At the DFT-LDA level, Xe_i^{0} in ordered Ge0.125Si0.875 (space group #156) (Ge-rich limit, 32-atom supercell) (remark: doubtful: it includes the strain energy of another functional's geometry) shows an energy of formation of 6.50 eV.